Calculated properties

cubic Cr2InTe4 (Fd-3m) / r²SCAN / volume per atom: 29.4 A^3/atom
trigonal GaGeSe (P3m1), (10-15) slab / r²SCAN+D4 (remark: perhaps lowered by a distortion) / specific surface energy: 0.58 J m-2
triclinic Re2WTe4 (P-1), temperature: 300 / Boltzmann equation in r²SCAN+rVV10 / mean κ_lat at T = 300 K obtained by solving the phonon Boltzmann equation with r2SCAN force constants: 6.43 W/m·K / 300 K lattice thermal conductivity (LTC) in the lowest-κ direction from r2SCAN Boltzmann transport calculations: 6.15 W/m·K / ratio of maximum to minimum directional lattice thermal conductivity at 300 K from the Boltzmann transport equation with the r2SCAN functional: 1.10 / average phonon broadening relative to mode frequency at 300 K from the BTE with the r2SCAN functional: 0.53 % / relative coherence contribution to the lattice thermal conductivity at 300 K (BTE, r2SCAN): 0.83 %
triclinic Ag2VO6As (P-1) / HSE / calculated band gap E_g: 2.92 eV
tetragonal Al3Re2W2 (I4/mmm) / r²SCAN / orientationally averaged coefficient of linear thermal expansion α_L at 300 K from fully quasiharmonic r²SCAN calculations: 6.7 ppm/K / percentage of the positive CTE contribution offset by negative-Grüneisen modes at 300 K (r2SCAN): 0.00 %
Rb2Mn3Te4 (Ibam) / r²SCAN+rVV10 / B_0: 22 GPa
monoclinic GaScLu2O6 (P21/c) / r²SCAN / ΔE_f: -3.39 eV/atom
orthorhombic In2Mg2O5 (Cmcm) / HSE / magnetic moment per atom: 0.00 Bohr magnetons per atom